DFT results

Calculations on C at the Mo(110)/TiN(001) coincidence interface (areal solute density 1/0.84 nm⁻², commensurate 12:10 surface cells, θ = 26.2°, ε(TiN) = -1.9%, -4.1%) with r²SCAN (remark: not checked against measurements; an idealized interface, with no sites tried inside the TiN; the fracture surfaces are metastable) yield a free-surface segregation energy from an interstitial site in bulk Mo (negative if bound) (solute on the Mo fracture surface) of -2.30 eV.